Calculated properties

transition-state theory on optB88-vdW//r2SCAN+rVV10 gives the reaction O-H* + HfCl4 → O-HfCl3* + HCl at a full inhibitor layer of butanethiol (bound by BuSH → C4H9S* + H*; 0.7 per nm²) on dehydrated amorphous SiO2 with 1.4 free OH groups per nm² and strained, exposed Si atoms (A = 1.45 nm², P = 10 Pa) (remark: not checked against measurements; one patch of a glass that a learned potential made; the slab has a lower form; with estimated vibrations) a base-10 logarithm of the per-site net rate in s⁻¹ at 150 °C, assuming no competing reactions of 3.5, a base-10 logarithm of the per-site net rate in s⁻¹ at 250 °C, assuming no competing reactions of 2.8 and a base-10 logarithm of the per-site net rate in s⁻¹ at 350 °C, assuming no competing reactions of 2.3.
transition-state theory on r2SCAN+rVV10 predicts that the reaction [C4H11O3Si]* + Ru(tmm)(CO)3 → [C4H11O3Si]Ru(tmm)(CO)2* + CO (Ru(tmm)(CO)3 = tricarbonyl(trimethylenemethane)ruthenium) at a full inhibitor layer of butyltrihydroxysilane (bound by Si(nBu)(OH)3 + NH2* → SiC4H11O3* + NH3; 3.4 per nm²) on a-Si3N4 slab terminated by NH2 (4.3 nm⁻²) and NH (4.3 nm⁻²) (A = 1.16 nm², P = 10 Pa) (remark: not checked against measurements; its edge-sharing tetrahedra may be unusually reactive; one patch of a glass that a learned potential made; the slab has a lower form; with estimated vibrations) has a base-10 logarithm of the per-site net rate in s⁻¹ at 150 °C, assuming no competing reactions of -19.3, a base-10 logarithm of the per-site net rate in s⁻¹ at 250 °C, assuming no competing reactions of -15.7 and a base-10 logarithm of the per-site net rate in s⁻¹ at 350 °C, assuming no competing reactions of -13.2.